Computed values

formula & symmetry & lab value & theory & calculated band gap [eV] \\
\hline
tetragonal Ba$_{3}$Fe$_{2}$O$_{6}$ & I4/mmm & - & HSE06 hybrid DFT & 3.01 \\
orthorhombic LiNbO$_{3}$ & Pnma & LiNbO3 (R3c): band gap = 4.0 eV (approximate value) & HSE06 hybrid DFT & 3.93 \\